Relaxed structures from a DFT study of these cases:
- a Ga vacancy with added 3 H near the interface of Al2O3 on GaN(0001)
- a Ga vacancy near the interface of Al2O3 on GaN(0001)

They can include metastable forms and reference structures, such as a clean host or a free molecule. Learned potentials proposed many of the starting structures, and made any amorphous part.

A periodic cell (Al52Ga74H7N75O79, charge +2), relaxed in r2SCAN:
287
Lattice="11.4785 0 0 -0.4415 11.47 0 -0.3313 -0.3754 23.6772" pbc="T T T"
N 7.864 5.503 0.046
N 0.793 10.097 0.038
N 8.741 2.466 0.11
N 2.527 4.01 0.084
N 10.954 4.794 0.12
N 6.54 0.182 0.224
N 0.336 1.697 0.185
N 4.751 6.269 0.163
N 1.687 7.071 0.246
N 6.966 8.559 0.151
N 3.909 9.373 0.184
N 10.047 7.84 0.289
N 9.153 10.896 0.282
Ga 5.158 1.491 0.663
Ga 2.158 2.2 0.692
Ga 7.356 3.746 0.665
Ga 4.311 4.479 0.743
Ga 2.545 10.634 0.73
Ga 8.3 0.742 0.838
Ga 10.476 3.02 0.756
Ga 1.224 5.253 0.787
Ga 9.579 6.015 0.793
Ga 6.554 6.758 0.761
Ga 3.485 7.582 0.801
Ga 0.343 8.367 0.821
Ga 5.672 9.838 0.809
Ga 10.964 11.347 0.783
Ga 8.686 9.091 0.874
N 5.189 1.456 2.659
N 2.114 2.216 2.668
N 10.506 2.988 2.715
N 7.399 3.743 2.673
N 4.31 4.503 2.71
N 1.232 5.279 2.737
N 9.617 6.03 2.75
N 6.533 6.8 2.727
N 3.441 7.575 2.746
N 2.544 10.636 2.702
N 10.956 11.391 2.733
N 8.29 0.708 2.771
N 0.359 8.344 2.762
N 8.727 9.104 2.802
N 5.654 9.87 2.751
Ga 3.438 0.949 3.329
Ga 0.357 1.712 3.348
Ga 5.646 3.227 3.324
Ga 2.552 3.989 3.349
Ga 4.769 6.284 3.348
Ga 6.512 0.198 3.357
Ga 8.733 2.498 3.36
Ga 10.948 4.763 3.376
Ga 7.846 5.512 3.351
Ga 1.679 7.058 3.384
Ga 10.064 7.817 3.379
Ga 6.961 8.581 3.392
Ga 3.878 9.369 3.353
Ga 0.8 10.127 3.388
Ga 9.183 10.898 3.383
N 6.519 0.204 5.308
N 3.428 0.963 5.289
N 0.349 1.72 5.309
N 8.742 2.493 5.318
N 5.646 3.247 5.287
N 2.542 4.007 5.31
N 10.946 4.773 5.331
N 7.853 5.539 5.305
N 4.764 6.31 5.303
N 1.668 7.065 5.337
N 10.067 7.83 5.333
N 6.967 8.608 5.336
N 3.874 9.377 5.305
N 0.787 10.131 5.335
N 9.183 10.904 5.333
Ga 5.187 1.472 5.941
Ga 7.407 3.763 5.946
Ga 4.315 4.523 5.921
Ga 6.533 6.819 5.946
Ga 3.439 7.593 5.94
Ga 11.387 -0.056 5.976
Ga 8.286 0.707 5.952
Ga 2.106 2.227 5.965
Ga 10.507 2.992 5.971
Ga 1.226 5.284 5.981
Ga 9.612 6.048 5.958
Ga 0.345 8.349 5.977
Ga 8.742 9.116 5.958
Ga 5.636 9.893 5.952
Ga 2.555 10.654 5.952
N -0.085 -0.053 7.927
N 8.293 0.698 7.904
N 5.181 1.479 7.885
N 2.102 2.233 7.924
N 10.518 2.992 7.93
N 7.418 3.768 7.892
N 4.314 4.538 7.863
N 1.22 5.292 7.95
N 9.613 6.051 7.906
N 6.55 6.837 7.889
N 3.438 7.603 7.886
N 0.354 8.348 7.938
N 8.764 9.115 7.905
N 5.64 9.906 7.899
N 2.558 10.663 7.888
Ga 8.741 2.479 8.538
Ga 5.641 3.259 8.502
Ga 2.576 4.009 8.549
Ga 4.778 6.324 8.487
Ga 1.691 7.088 8.547
Ga 6.983 8.639 8.517
Ga 3.873 9.392 8.536
Ga 6.515 0.227 8.555
Ga 3.431 0.96 8.579
Ga 0.354 1.713 8.607
Ga 10.911 4.785 8.585
Ga 7.853 5.55 8.561
Ga 10.069 7.822 8.56
Ga 0.817 10.133 8.584
Ga 9.187 10.899 8.557
N 5.634 3.288 10.419
N 4.794 6.343 10.403
N 6.981 8.691 10.445
N 6.489 0.276 10.5
N 3.418 0.987 10.528
N 8.737 2.484 10.469
N 2.595 4.019 10.505
N 7.824 5.553 10.517
N 1.779 7.019 10.518
N 9.953 7.758 10.504
N 3.86 9.407 10.478
N 0.86 10.235 10.476
N 9.197 10.908 10.51
N 0.342 1.711 10.601
N 10.875 4.789 10.556
H 1.145 7.719 10.907
H 10.828 8.075 10.921
Ga 1.213 5.246 11.049
Ga -0.078 -0.136 11.128
Ga 7.387 3.75 11.059
Ga 4.377 4.585 11.078
Ga 6.519 6.886 11.069
Ga 3.536 7.621 11.113
Ga 8.732 9.152 11.144
Ga 5.636 9.949 11.066
Ga 8.271 0.711 11.176
Ga 5.16 1.56 11.176
Ga 2.129 2.256 11.218
Ga 10.457 2.978 11.153
Ga 2.557 10.665 11.203
Ga 9.526 6.025 11.326
H 0.42 9.837 12.588
H 8.333 0.624 12.704
O 6.579 7.374 12.831
O 4.797 1.962 12.937
O 7.312 3.378 12.872
O 4.77 4.786 12.91
O 1.089 5.05 12.861
O 3.874 7.492 12.907
O 9.067 8.935 12.946
O 5.358 9.969 12.879
O 1.832 2.491 13.047
O -0.11 10.547 13.007
O 10.372 3.019 13.07
O 2.575 10.863 13.107
O 9.019 6.112 13.158
O 0.202 7.846 13.448
Al 8.118 7.647 13.688
Al 5.6 3.324 13.752
Al 0.477 3.61 13.815
Al 5.299 8.348 13.828
Al 8.709 2.895 13.894
Al 4.012 6.044 13.946
Al 4.196 10.848 13.931
Al 0.837 6.373 14.018
Al 10.539 9.017 14.204
Al 1.203 11.188 14.414
Al 2.824 2.444 14.542
O 8.624 1.311 14.737
O 2.439 6.146 14.81
O -0.308 5.182 14.851
O 6.954 8.597 14.87
O 5.487 0.469 15.008
O 0.338 0.817 15.022
O 4.112 3.626 14.999
Al 9.325 5.71 14.95
O 4.246 9.395 14.976
O 5.089 6.839 15.064
O 6.636 2.965 15.226
O 8.965 3.987 15.205
O 9.575 7.602 15.155
O 9.447 10.21 15.214
O 2.98 0.794 15.264
O 0.745 9.736 15.338
Al 10.101 0.476 15.365
O 1.338 3.147 15.378
Al 6.994 1.158 15.584
O 7.516 5.916 15.665
Al 7.955 9.612 15.958
Al 6.491 7.294 16.15
Al 7.452 4.196 16.309
Al 4.474 0.837 16.515
Al 2.407 6.468 16.55
O 7.249 11.082 16.541
Al 0.608 1.946 16.612
Al -0.177 5.019 16.65
Al 4.343 3.967 16.736
Al 4.051 9.138 16.669
O 10.333 1.379 16.843
O 0.737 6.432 16.942
O 2.567 8.197 16.877
Al 0.986 9.125 16.946
O 9.715 5.796 16.978
Al 9.592 7.579 17.088
O 7.945 8.261 17.119
O 6.132 1.419 17.203
O 3.814 2.374 17.288
O 5.92 4.52 17.38
O 5.306 8.034 17.359
O -0.063 3.503 17.522
O 3.236 5.203 17.453
O 10.767 8.87 17.454
O 3.949 10.74 17.457
O 8.496 3.786 17.79
Al 9.585 2.439 18.019
Al 7.146 0.357 18.072
O 1.496 1.35 18.07
O 1.562 9.852 18.521
O 8.496 1.173 18.749
Al 9.055 5.321 18.712
Al 3.32 2.326 18.98
O 9.685 7.192 19.018
Al 5.064 7.669 19.077
Al 10.271 9.303 19.132
Al 1.523 -0.016 19.212
Al 5.89 4.635 19.203
O 5.896 10.784 19.239
O -0.633 11.01 19.327
Al 0.302 3.442 19.402
O 2.125 3.652 19.361
Al 2.922 5.307 19.385
O 8.677 10.111 19.366
Al 4.079 10.649 19.357
O 10.562 2.171 19.518
O 10.704 4.934 19.475
O 4.646 6.004 19.456
O 1.673 6.631 19.48
O 3.744 8.805 19.453
O 3.386 0.612 19.604
Al 9.852 0.487 19.684
O 4.81 3.269 19.679
O 7.529 5.197 19.715
Al 1.94 8.432 19.674
Al -0.196 6.651 19.818
O 6.496 8.084 19.943
Al 7.102 9.681 19.861
O 0.105 8.488 20.092
O 1.574 -0.27 21.149
O 0.531 3.601 21.328
O 3.038 5.126 21.311
O 3.976 10.63 21.327
O 9.312 0.627 21.418
O 6.721 2.071 21.36
O 5.807 4.763 21.548
O 2.031 8.652 21.49
O 3.41 2.286 21.565
Al 5.237 2.938 21.551
O 8.955 3.854 21.586
Al 7.6 5.13 21.641
O 10.785 6.314 21.565
O 7.228 9.758 21.637
Al 3.163 0.461 21.668
O 8.02 6.917 21.734
O 10.021 9.265 21.748
O 4.829 7.643 21.755
Al 0.468 9.598 21.76
Al 8.344 2.13 21.889
Al 2.231 3.634 21.864
Al 10.604 4.516 21.9
Al 6.629 8.066 21.879
Al 4.477 5.895 21.964
Al 3.665 9.008 21.997
Al 9.63 7.525 22.133
Al 8.753 10.475 22.135
H -0.014 1.302 22.84
H 6.243 -0.218 22.879
H 1.35 6.723 22.902
N 3.093 0.518 23.655
N 5.262 2.871 23.658

A periodic cell (Al52Ga74H7N75O79, charge +2), relaxed in r2SCAN:
287
Lattice="11.4785 0 0 -0.4415 11.47 0 -0.3313 -0.3754 23.6772" pbc="T T T"
N 0.794 10.093 0.044
N 8.739 2.465 0.113
N 2.526 4.009 0.088
N 10.951 4.795 0.114
N 7.862 5.502 0.053
N 6.539 0.18 0.232
N 0.335 1.694 0.19
N 4.751 6.267 0.167
N 6.966 8.558 0.159
N 3.907 9.37 0.189
N 1.686 7.069 0.254
N 10.045 7.839 0.3
N 9.152 10.895 0.288
Ga 5.155 1.489 0.667
Ga 2.158 2.199 0.694
Ga 7.352 3.745 0.667
Ga 4.308 4.478 0.745
Ga 2.543 10.631 0.736
Ga 8.299 0.742 0.841
Ga 10.475 3.022 0.753
Ga 1.22 5.251 0.789
Ga 9.579 6.013 0.796
Ga 6.553 6.757 0.767
Ga 3.484 7.579 0.807
Ga 0.342 8.366 0.828
Ga 5.669 9.836 0.816
Ga 10.965 11.344 0.787
Ga 8.685 9.091 0.881
N 5.189 1.451 2.667
N 2.116 2.211 2.672
N 10.507 2.985 2.716
N 7.401 3.739 2.678
N 4.31 4.5 2.715
N 1.232 5.275 2.741
N 6.534 6.796 2.734
N 2.544 10.63 2.711
N 10.959 11.386 2.74
N 8.291 0.704 2.776
N 9.619 6.026 2.755
N 3.441 7.57 2.753
N 0.36 8.34 2.772
N 8.729 9.101 2.811
N 5.654 9.865 2.76
Ga 3.438 0.944 3.336
Ga 5.648 3.222 3.329
Ga 6.515 0.194 3.364
Ga 0.359 1.709 3.353
Ga 8.736 2.494 3.365
Ga 2.553 3.983 3.356
Ga 10.95 4.757 3.384
Ga 7.85 5.506 3.356
Ga 4.77 6.279 3.356
Ga 1.68 7.051 3.393
Ga 10.067 7.811 3.388
Ga 6.963 8.577 3.401
Ga 3.877 9.363 3.364
Ga 0.801 10.121 3.4
Ga 9.185 10.895 3.391
N 6.524 0.197 5.315
N 3.429 0.956 5.297
N 0.353 1.714 5.313
N 8.748 2.486 5.323
N 5.649 3.241 5.291
N 2.544 3.999 5.317
N 10.949 4.764 5.339
N 7.856 5.532 5.309
N 4.765 6.305 5.311
N 1.669 7.057 5.346
N 10.069 7.824 5.343
N 6.971 8.603 5.345
N 3.873 9.369 5.317
N 0.789 10.123 5.349
N 9.188 10.898 5.34
Ga 5.189 1.467 5.947
Ga 4.316 4.516 5.93
Ga 11.389 -0.056 5.986
Ga 8.292 0.701 5.963
Ga 2.106 2.22 5.978
Ga 10.513 2.983 5.986
Ga 7.411 3.755 5.951
Ga 1.228 5.275 5.995
Ga 9.615 6.04 5.968
Ga 6.535 6.811 5.952
Ga 3.438 7.584 5.955
Ga 0.348 8.339 5.99
Ga 8.747 9.113 5.973
Ga 5.637 9.887 5.96
Ga 2.555 10.651 5.965
N -0.073 -0.06 7.934
N 8.302 0.686 7.913
N 5.186 1.47 7.889
N 2.104 2.221 7.935
N 10.528 2.976 7.943
N 7.426 3.756 7.894
N 4.32 4.529 7.871
N 9.618 6.04 7.914
N 6.554 6.829 7.891
N 3.436 7.59 7.901
N 8.771 9.112 7.919
N 5.637 9.897 7.903
N 2.554 10.656 7.907
N 1.226 5.279 7.962
N 0.356 8.339 7.957
Ga 5.65 3.251 8.508
Ga 4.786 6.314 8.5
Ga 6.987 8.63 8.522
Ga 3.871 9.379 8.549
Ga 6.523 0.217 8.558
Ga 3.438 0.957 8.591
Ga 0.359 1.697 8.646
Ga 8.749 2.468 8.55
Ga 2.583 3.994 8.563
Ga 10.915 4.769 8.599
Ga 7.856 5.539 8.569
Ga 1.687 7.072 8.568
Ga 10.07 7.807 8.573
Ga 0.805 10.129 8.563
Ga 9.206 10.897 8.587
N 5.647 3.278 10.421
N 4.81 6.334 10.413
N 6.979 8.685 10.444
N 6.497 0.265 10.496
N 3.424 0.971 10.536
N 8.751 2.469 10.48
N 2.616 3.991 10.517
N 7.822 5.537 10.518
N 1.795 6.977 10.541
N 9.936 7.733 10.513
N 3.855 9.396 10.485
N 0.857 10.223 10.501
N 9.231 10.906 10.528
N 0.358 1.683 10.633
N 10.884 4.771 10.565
H 0.645 9.323 10.922
H 1.132 7.577 11.027
H 10.788 7.995 11.005
Ga 7.397 3.734 11.068
Ga 4.391 4.574 11.092
Ga 1.229 5.198 11.059
Ga 6.533 6.878 11.095
Ga 3.551 7.608 11.125
Ga 8.728 9.157 11.136
Ga 5.637 9.941 11.073
Ga 8.283 0.695 11.185
Ga 5.169 1.553 11.176
Ga 2.14 2.241 11.249
Ga 10.477 2.957 11.169
Ga 2.595 10.678 11.235
Ga -0.079 -0.123 11.332
Ga 9.522 5.993 11.333
H 8.317 0.601 12.714
O 6.635 7.398 12.842
O 4.827 1.965 12.93
O 7.329 3.38 12.88
O 4.789 4.792 12.917
O 1.101 5.046 12.871
O 3.914 7.499 12.908
O 9.104 8.968 12.923
O 5.364 9.981 12.881
O 1.837 2.483 13.079
O 10.385 3.018 13.084
O -0.198 10.752 13.073
O 2.597 10.878 13.096
O 9.029 6.1 13.15
O 0.198 7.844 13.373
Al 8.193 7.68 13.709
Al 5.614 3.325 13.762
Al 0.482 3.623 13.839
Al 5.336 8.361 13.835
Al 8.723 2.899 13.909
Al 4.197 10.859 13.944
Al 4.029 6.056 13.954
Al 0.828 6.391 14.008
Al 10.663 9.206 14.026
Al 1.157 11.215 14.326
Al 2.817 2.453 14.586
O 8.652 1.312 14.739
O -0.306 5.19 14.848
O 2.443 6.172 14.798
O 6.976 8.617 14.874
O 5.52 0.471 15.003
O 4.122 3.635 15.002
Al 9.319 5.711 14.951
O 4.266 9.402 14.978
O 0.392 0.85 15.144
O 5.109 6.852 15.066
O 9.546 7.574 15.137
O 3.017 0.792 15.241
O 6.652 2.964 15.231
O 8.974 3.989 15.222
O 9.477 10.223 15.206
O 0.758 9.741 15.274
Al 10.139 0.486 15.376
O 1.345 3.184 15.411
Al 7.022 1.155 15.589
O 7.513 5.907 15.699
Al 7.992 9.627 15.951
Al 6.514 7.311 16.154
Al 7.453 4.196 16.325
Al 4.49 0.84 16.5
Al 2.41 6.48 16.541
Al -0.168 5.021 16.645
O 7.272 11.089 16.551
Al 0.603 1.967 16.652
Al 4.344 3.974 16.741
Al 4.06 9.144 16.667
O 10.317 1.393 16.872
O 0.745 6.434 16.934
O 2.567 8.213 16.862
Al 0.988 9.153 16.9
O 9.73 5.799 16.996
Al 9.608 7.587 17.035
O 7.964 8.278 17.123
O 6.141 1.421 17.203
O 3.812 2.375 17.275
O 5.917 4.509 17.392
O 5.314 8.04 17.362
O 10.781 8.873 17.431
O -0.062 3.521 17.546
O 3.239 5.216 17.452
O 3.96 10.748 17.456
O 8.491 3.797 17.808
Al 9.563 2.443 18.046
Al 7.148 0.356 18.075
O 1.514 1.4 18.131
O 1.562 9.867 18.498
Al 9.056 5.342 18.715
O 8.481 1.176 18.78
Al 3.269 2.314 18.951
O 9.698 7.214 19.023
Al 5.065 7.672 19.076
Al 10.27 9.293 19.107
Al 1.522 -0.017 19.223
Al 5.882 4.632 19.207
O 5.9 10.781 19.244
O -0.634 11.011 19.308
Al 0.295 3.448 19.414
O 2.118 3.672 19.372
Al 2.918 5.317 19.385
O 8.684 10.111 19.382
Al 4.084 10.653 19.353
O 10.554 2.175 19.536
O 10.688 4.939 19.518
O 4.643 6.009 19.466
O 1.669 6.642 19.48
O 3.743 8.81 19.451
O 3.391 0.609 19.616
Al 9.853 0.483 19.688
O 4.791 3.268 19.679
O 7.523 5.208 19.72
Al 1.937 8.445 19.658
Al -0.195 6.664 19.826
Al 7.106 9.679 19.864
O 6.494 8.084 19.951
O 0.108 8.509 20.091
O 1.57 -0.271 21.153
O 0.529 3.595 21.339
O 3.031 5.135 21.32
O 3.98 10.629 21.336
O 9.316 0.626 21.428
O 6.713 2.068 21.37
Al 5.224 2.935 21.533
O 2.032 8.653 21.486
O 3.406 2.285 21.581
O 8.947 3.855 21.593
O 5.802 4.759 21.552
Al 7.596 5.13 21.636
O 10.796 6.331 21.58
O 7.228 9.757 21.643
Al 3.165 0.459 21.663
O 8.019 6.916 21.744
O 4.829 7.644 21.765
O 10.024 9.264 21.766
Al 0.466 9.593 21.755
Al 8.341 2.129 21.886
Al 2.23 3.636 21.862
Al 10.6 4.525 21.882
Al 6.628 8.067 21.881
Al 4.476 5.896 21.962
Al 3.663 9.007 21.997
Al 9.629 7.529 22.141
Al 8.754 10.473 22.137
H -0.015 1.299 22.845
H 6.239 -0.221 22.886
H 1.348 6.722 22.909
N 3.092 0.513 23.66
N 5.26 2.868 23.666

A periodic cell (Al52Ga74H7N75O79, charge +1, net moment 1 μB), relaxed in r2SCAN:
287
Lattice="11.4785 0 0 -0.4415 11.47 0 -0.3313 -0.3754 23.6772" pbc="T T T"
N 7.855 5.498 0.04
N 0.79 10.086 0.034
N 8.737 2.457 0.11
N 2.522 4.011 0.074
N 10.947 4.787 0.128
N 6.534 0.174 0.226
N 0.332 1.689 0.186
N 4.74 6.266 0.165
N 6.956 8.555 0.15
N 3.897 9.365 0.189
N 1.678 7.065 0.254
N 10.038 7.833 0.303
N 9.149 10.888 0.29
Ga 5.155 1.485 0.67
Ga 2.154 2.2 0.695
Ga 7.352 3.738 0.674
Ga 2.539 10.63 0.742
Ga 8.294 0.734 0.849
Ga 10.471 3.009 0.768
Ga 4.307 4.471 0.75
Ga 1.22 5.246 0.8
Ga 9.569 6.004 0.807
Ga 6.548 6.751 0.77
Ga 3.475 7.574 0.82
Ga 0.337 8.359 0.836
Ga 5.663 9.831 0.821
Ga 10.963 11.34 0.793
Ga 8.676 9.084 0.89
N 5.183 1.45 2.659
N 2.11 2.211 2.666
N 10.5 2.978 2.718
N 7.394 3.734 2.673
N 4.305 4.497 2.712
N 1.226 5.27 2.743
N 6.526 6.792 2.729
N 2.538 10.63 2.707
N 10.953 11.382 2.737
N 8.284 0.7 2.774
N 9.609 6.02 2.756
N 3.435 7.567 2.757
N 0.352 8.336 2.772
N 8.72 9.096 2.811
N 5.646 9.862 2.757
Ga 3.43 0.947 3.333
Ga 5.638 3.222 3.328
Ga 6.505 0.192 3.361
Ga 0.353 1.707 3.351
Ga 8.725 2.492 3.366
Ga 2.547 3.983 3.356
Ga 10.941 4.754 3.38
Ga 7.836 5.504 3.356
Ga 4.761 6.278 3.357
Ga 1.671 7.049 3.392
Ga 10.056 7.808 3.387
Ga 6.95 8.573 3.399
Ga 3.868 9.363 3.363
Ga 0.794 10.12 3.397
Ga 9.176 10.893 3.386
N 6.517 0.19 5.312
N 3.424 0.951 5.294
N 0.349 1.708 5.311
N 8.742 2.48 5.324
N 5.642 3.235 5.292
N 2.541 3.993 5.317
N 10.946 4.755 5.335
N 7.847 5.524 5.309
N 4.76 6.297 5.314
N 1.665 7.049 5.346
N 10.063 7.814 5.343
N 6.964 8.594 5.343
N 3.868 9.363 5.317
N 0.784 10.116 5.346
N 9.183 10.893 5.333
Ga 5.187 1.457 5.936
Ga 7.406 3.745 5.943
Ga 4.313 4.508 5.926
Ga 6.533 6.802 5.946
Ga 3.436 7.576 5.946
Ga 5.635 9.878 5.949
Ga 11.385 -0.066 5.969
Ga 8.288 0.691 5.951
Ga 2.105 2.214 5.969
Ga 10.51 2.974 5.975
Ga 1.225 5.264 5.982
Ga 9.611 6.022 5.95
Ga 0.346 8.329 5.973
Ga 8.741 9.106 5.952
Ga 2.553 10.643 5.952
N -0.081 -0.068 7.924
N 8.297 0.679 7.907
N 5.179 1.462 7.885
N 2.099 2.219 7.937
N 10.521 2.97 7.943
N 7.416 3.75 7.895
N 4.31 4.523 7.876
N 9.614 6.018 7.904
N 6.551 6.825 7.896
N 3.43 7.585 7.903
N 8.763 9.111 7.904
N 5.635 9.89 7.901
N 2.547 10.649 7.901
N 1.219 5.269 7.959
N 0.352 8.329 7.953
Ga 6.515 0.214 8.538
Ga 8.737 2.463 8.527
Ga 5.637 3.244 8.49
Ga 7.849 5.532 8.549
Ga 4.779 6.31 8.483
Ga 1.682 7.057 8.549
Ga 10.059 7.798 8.517
Ga 6.983 8.63 8.506
Ga 3.866 9.379 8.525
Ga 0.796 10.126 8.537
Ga 3.429 0.952 8.567
Ga 0.351 1.688 8.619
Ga 2.569 3.995 8.557
Ga 10.916 4.761 8.589
Ga 9.198 10.894 8.564
N 5.636 3.263 10.415
N 4.802 6.331 10.412
N 9.828 7.684 10.443
N 6.99 8.686 10.445
N 6.494 0.262 10.487
N 3.41 0.956 10.526
N 8.738 2.461 10.465
N 2.602 3.996 10.533
N 7.819 5.53 10.52
N 1.769 6.975 10.545
N 3.857 9.397 10.475
N 0.837 10.194 10.491
N 9.23 10.902 10.523
N 0.35 1.662 10.622
N 10.896 4.751 10.58
H 1.051 7.583 10.931
H 0.576 9.283 10.855
Ga 7.388 3.713 11.048
Ga 10.466 2.929 11.134
Ga 4.393 4.563 11.06
Ga 1.227 5.201 11.113
Ga 6.536 6.882 11.07
Ga 3.543 7.611 11.089
Ga 8.763 9.154 11.115
Ga 5.64 9.945 11.053
Ga 8.278 0.687 11.165
Ga 5.16 1.534 11.152
Ga 2.13 2.227 11.209
Ga 2.583 10.663 11.204
Ga -0.081 -0.141 11.312
Ga 9.539 5.964 11.313
H 8.325 0.606 12.699
O 6.646 7.412 12.832
O 4.808 1.897 12.932
O 7.303 3.338 12.867
O 4.832 4.759 12.899
O 1.075 5.044 12.939
O 3.941 7.534 12.882
O 9.171 8.943 12.923
O 5.372 10.017 12.876
O 1.812 2.433 13.054
O 10.354 2.95 13.065
O 9.047 6.113 13.146
O -0.201 10.7 13.082
O 2.57 10.831 13.093
H 1.232 8.352 13.549
O 0.414 7.829 13.584
Al 5.599 3.271 13.743
Al 8.202 7.682 13.681
Al 0.449 3.548 13.797
Al 5.355 8.408 13.812
Al 8.698 2.866 13.88
Al 4.147 6.072 13.877
Al 4.188 10.895 13.924
Al 10.581 9.268 14.117
Al 1.583 -0.227 14.313
Al 0.883 6.223 14.306
Al 2.812 2.441 14.546
O 2.617 6.102 14.745
O 8.61 1.302 14.752
O -0.407 5.027 14.808
Al 9.298 5.678 14.927
O 7.005 8.643 14.856
O 5.493 0.469 15.037
O 4.124 3.574 14.996
O 5.16 6.879 15.041
O 4.265 9.418 14.966
O 0.36 0.86 15.128
O 9.617 7.59 15.107
O 2.991 0.785 15.229
O 6.61 2.954 15.239
O 8.893 3.973 15.192
O 0.745 9.763 15.276
O 9.456 10.26 15.251
Al 10.111 0.533 15.384
O 1.346 3.176 15.376
Al 6.987 1.166 15.611
O 7.546 5.931 15.727
Al 7.964 9.657 15.97
Al 6.533 7.334 16.142
Al 7.422 4.193 16.313
O 0.795 6.449 16.374
Al 4.459 0.847 16.516
Al 2.53 6.493 16.462
Al 0.612 1.982 16.648
Al -0.15 4.994 16.594
O 7.235 11.098 16.576
Al 4.329 3.944 16.729
Al 4.078 9.166 16.66
O 2.582 8.215 16.84
O 10.299 1.472 16.851
Al 1.009 9.172 16.897
O 9.798 5.813 16.991
Al 9.619 7.59 17.008
O 7.982 8.284 17.098
O 6.117 1.437 17.229
O 3.785 2.368 17.307
O 5.326 8.051 17.348
O 5.898 4.507 17.382
O 3.21 5.201 17.427
O 10.822 8.83 17.434
O 0.032 3.56 17.547
O 3.95 10.752 17.459
O 8.496 3.822 17.786
Al 7.115 0.365 18.1
O 1.475 1.357 18.099
Al 9.517 2.443 18.064
O 1.563 9.864 18.491
Al 9.055 5.353 18.712
O 8.468 1.173 18.783
Al 3.331 2.332 19.019
O 9.681 7.225 19.013
Al 5.063 7.674 19.069
Al 10.257 9.276 19.111
Al 1.513 -0.018 19.216
Al 5.881 4.642 19.215
O 1.613 6.635 19.342
O 8.667 10.106 19.336
O 5.881 10.775 19.256
O -0.645 10.996 19.297
Al 0.299 3.458 19.412
O 2.131 3.663 19.374
Al 2.904 5.32 19.367
O 4.626 6.009 19.416
O 3.728 8.797 19.413
Al 4.064 10.642 19.367
O 10.548 2.183 19.513
O 10.691 4.955 19.477
O 3.382 0.606 19.606
Al 1.924 8.438 19.644
Al 9.85 0.477 19.686
O 4.816 3.267 19.686
O 7.524 5.211 19.71
Al -0.23 6.666 19.846
O 6.493 8.083 19.936
Al 7.102 9.677 19.867
O 0.103 8.496 20.087
O 1.565 -0.287 21.138
O 6.727 2.078 21.347
O 0.521 3.617 21.321
O 3.009 5.167 21.292
O 3.953 10.61 21.321
O 9.315 0.617 21.416
O 3.395 2.291 21.544
O 5.79 4.776 21.53
O 2.028 8.622 21.464
Al 5.241 2.936 21.575
O 8.951 3.855 21.582
O 10.776 6.32 21.578
O 7.232 9.754 21.634
Al 3.151 0.457 21.68
Al 7.592 5.131 21.66
O 8.014 6.918 21.73
O 4.82 7.643 21.739
O 10.014 9.258 21.743
Al 0.464 9.583 21.767
Al 8.343 2.127 21.9
Al 2.225 3.651 21.862
Al 10.594 4.516 21.926
Al 6.622 8.066 21.892
Al 4.46 5.9 21.982
Al 3.649 8.995 22.014
Al 9.615 7.527 22.159
Al 8.753 10.471 22.152
H -0.022 1.294 22.842
H 6.241 -0.228 22.882
H 1.345 6.718 22.912
N 3.087 0.514 23.648
N 5.255 2.867 23.648
